Computed values

## Cr₂PBr₂I in Pmm2, no spin
DFT (LDA) results
remark: doubtful: it includes the strain energy of another functional's geometry
energy difference ΔE relative to the ferromagnetically initialised solution: 367.9 meV per Cr atom

## ZnCr2O4 in Fd-3m, spins alternating (001) planes
PBE+U results
remark: doubtful: it includes the strain energy of another functional's geometry
energy difference ΔE relative to the ferromagnetically initialised solution: 22.91 meV per Cr atom

## chromium tantalum telluride (CrTaTe₄) in P2/m, no spin
LDA (VWN) results
remark: doubtful: it includes the strain energy of another functional's geometry
energy difference ΔE relative to the ferromagnetically initialised solution: 193.3 meV per Cr atom

## calcium chromium chloride (CaCrCl₅) in C2/c, spins alternating (001) planes
DFT-PBE results
remark: doubtful: it includes the strain energy of another functional's geometry
energy difference ΔE relative to the ferromagnetically initialised solution: 8.57 meV per Cr atom

## spinel Cr₂CdS₄, spins alternating (001) planes
PBEsol+U results
remark: doubtful: it includes the strain energy of another functional's geometry
energy difference ΔE relative to the ferromagnetically initialised solution: 61.08 meV per Cr atom

## chromium oxide (CrO₂) in Pnma, no spin
DFT-PBE results
remark: doubtful: it includes the strain energy of another functional's geometry
energy difference ΔE relative to the ferromagnetically initialised solution: 521.6 meV per Cr atom

## silver chromium fluoride (AgCrF₃) in I4/mcm, no spin
PBE+U results
remark: doubtful: it includes the strain energy of another functional's geometry
energy difference ΔE relative to the ferromagnetically initialised solution: 4120 meV per Cr atom

## chromium tantalum carbide (CrTaC₂) in R3̄m, no spin
DFT-PBEsol results
energy difference ΔE relative to the ferromagnetically initialised solution: 86.81 meV per Cr atom

## Cr₂OSe in P4̄m2, no spin
LDA+U results
remark: doubtful: it includes the strain energy of another functional's geometry
energy difference ΔE relative to the ferromagnetically initialised solution: 2932 meV per Cr atom

## CrTaNbC3 in Amm2, no spin
RPBE results
remark: doubtful: it includes the strain energy of another functional's geometry
energy difference ΔE relative to the ferromagnetically initialised solution: 313.0 meV per Cr atom

## AgCrSe2 in R3m, spins alternating (10-10) planes
DFT (LDA) results
remark: doubtful: it includes the strain energy of another functional's geometry
energy difference ΔE relative to the ferromagnetically initialised solution: 28.24 meV per Cr atom

## orthorhombic CrLaO₃, spins alternating (010) planes
PBE+U results
remark: doubtful: it includes the strain energy of another functional's geometry
energy difference ΔE relative to the ferromagnetically initialised solution: -9.27 meV per Cr atom

## CrSBr in Pmmn, no spin
DFT-HSE06 results
remark: doubtful: it includes the strain energy of another functional's geometry
energy difference ΔE relative to the ferromagnetically initialised solution: 3256 meV per Cr atom

## lithium chromium oxide (LiCr₃O₈) in Pnnm, no spin
AM05 results
remark: doubtful: it includes the strain energy of another functional's geometry
energy difference ΔE relative to the ferromagnetically initialised solution: 213.9 meV per Cr atom

## lanthanum chromium germanide (LaCrGe₃) in P6₃/mmc, spins alternating (0001) planes
DFT-PBEsol results
remark: doubtful: it includes the strain energy of another functional's geometry
energy difference ΔE relative to the ferromagnetically initialised solution: 117.0 meV per Cr atom